Simulation summary

Task: estimate the rSCAN result for WIn2B2 [Imm2] (+3.38% shear, axes [100] and [010]).
Answer: density of states N(E) averaged over approximately EF ± 0.2 eV 0.316 states/eV per atom

Task: estimate the LDA result for Hf2V [P-3m1].
Answer: density of states N(E) averaged over approximately EF ± 0.2 eV 1.078 states/eV per atom

Q: What does r2SCAN give for HfMoSe3Te [P3m1]?
A: The density of states N(E) averaged over approximately EF ± 0.2 eV is 0.281 states/eV per atom.

Q: What does PBE give for Ta2CoCu [P4/mmm]?
A: The density of states N(E) averaged over approximately EF ± 0.2 eV is 1.053 states/eV per atom and the Fermi-surface average of vF is 3.344 10⁵ m/s.